Calculated properties

Within HSE, ScVTa2O8 (space group P2) (+1.5% biaxial strain in the (001) plane) is found to have a largest spin moment on one atom of 1.857 μB.
Within vdW-DF3-opt1, HfNi2Al5 (space group I4/mmm) is found to have a calculated band gap of 0.00 eV.